According to DFT-LDA, a (110)-oriented surface of bcc molybdenum (8.8-Å-thick slab) has a specific surface energy of 3.3 J/m2. Experiment gives Mo (Im-3m) a mean surface energy of 1.96 J/m² (at melting point).
According to r²SCAN, Sc4InAlGa2N8 [P2/m] (remark: doubtful: the cell and its end members may not have kept one structure) has a mixing energy relative to Sc4InAl3N8 and Sc4InGa3N8 in the P2/m structure of 2.126 meV/atom.